In6Se5S in Cm, sheet, 2 layers | vdW-DF-cx (remark: doubtful) | CBM depth below vacuum: 4.62 eV
Lu2TaNbO8 in Immm | MACE-MPA-0 (machine-learned potential) | volume per atom: 13.0 Å3/atom
tetragonal Co₂CaAs₂(101) surface in I4/mmm, #139, 11.2 Å slab | GGA-PBE | vacuum work function: 4.54 eV
Bi2Te3 in R-3m, sheet, 3 layers | HSE06@PBE | ionization potential (IP): 5.03 eV [expt.: Bi2Te3 (R-3m): ionisation energy = 5.3 eV (photoemission threshold)]